formula; symmetry; system; theory; remark; isotropic ¹¹B hyperfine coupling constant [MHz]; b(¹¹B) (A∥ = a + 2b) [MHz]
h-BN; P63/mmc; defect pair of nitrogen on the boron site and nitrogen on the boron site, at the measured lattice, charge -1, spin 1/2, about C1 symmetry, nucleus: B with 3 N at 1.45 to 1.48 Å, 2.49 Å from the atom with the most spin; r²SCAN on HSE06 geometries; "a lower, rearranged state exists; in a test radical the isotropic part was over 25% off the all-electron value"; 13.3; 2.70